Task: estimate the DFT (r2SCAN) result for Br-doped Σ5 (310)[001] symmetric tilt grain boundary of bcc Mo (one segregated atom for every 0.78 nm² of boundary) (remark: only its sign was checked against measurements).
Answer: Rice-Wang change in the work of separation per solute atom (negative if embrittling) (solute left where the cleavage finds it) -4.83 eV and change in the work of separation per area (solute left where the cleavage finds it) -0.99 J/m²